Calculated properties

PET-OMat-S (machine-learned potential) predicts that GeBi₂S₄ in I-4m2 has an atomic volume of 25.1 Å³ per atom.